(100) ordered W0.5Mo0.5C surface [#44], 4.3 Å film
functional: r2SCAN meta-GGA
average DOS within approximately ±0.2 eV of the Fermi level: 0.661 states/eV per atom

RhGaO4 [I41md], (100) surface, 9.5 Å film
functional: r2SCAN meta-GGA
average DOS within approximately ±0.2 eV of the Fermi level: 0.835 states/eV per atom

NbAu2Ag [P4/mmm], (110) surface, 4.1 Å film
functional: DFT-LDA
average DOS within approximately ±0.2 eV of the Fermi level: 0.828 states/eV per atom

(010) V3W3Mo surface [#2], 12.6 Å film
functional: DFT (PBEsol)
average DOS within approximately ±0.2 eV of the Fermi level: 0.878 states/eV per atom